First-principles data

compound & space group & case & theory & elastic modulus C44 [GPa] & isotropic Poisson ratio (VRH) & speed of sound (longitudinal, polycrystalline) [km/s] & v_t (polycrystal) [km/s] & Debye temperature from elastic constants [K] \\
\hline
tetragonal Mn4ZrFe5 & P4/mmm & under 6 GPa & PET-OMat-S (machine-learned potential) & 86.46 & 0.351 & 5.987 & 2.868 & 423.4 \\